Simulation summary

We ran DFT-PBE on TlSe-type indium monotelluride ([100], [001] shear strain component = +1.5%) and found that its E<sub>strained</sub> − E<sub>unstrained</sub> is 0.282 meV atom⁻¹ and its shear stress component is 0.179 GPa.
We ran PBE+D3(BJ) on rhombohedral FePSe<sub>3</sub> (space group R-3, rhombohedral) (under biaxial strain of -3.6% in the (0001) plane) (remark: doubtful) and found that its E<sub>strained</sub> − E<sub>unstrained</sub> is 23.84 meV atom⁻¹ and its half-trace of the in-plane stress tensor (compression negative) is -6.035 GPa.
When Mg3SeTe2 (space group Imm2) (+2.25% biaxial strain in the (010) plane) is calculated with DFT-PBEsol, the E<sub>strained</sub> − E<sub>unstrained</sub> is 5.992 meV atom⁻¹ and the half-trace of the in-plane stress tensor (compression negative) is 1.411 GPa.
We ran PBEsol+D3(BJ) on trigonal In<sub>2</sub>CS (space group P3m1, trigonal) (under biaxial strain of +1% in the (0001) plane) and found that its E<sub>strained</sub> − E<sub>unstrained</sub> is 2.321 meV atom⁻¹ and its half-trace of the in-plane stress tensor (compression negative) is 1.823 GPa.